Simulation summary

According to LAK on r2SCAN geometries, a Ga atom (bonded to 4 O at 1.82 to 1.91 Å) in a-GaZnO (Ga:Zn = 5:1) (defect-free, quenched sample 4) (remark: such values missed their lab check; a learned potential made the glass) has a ⁷¹Ga C_Q of 15.8 MHz.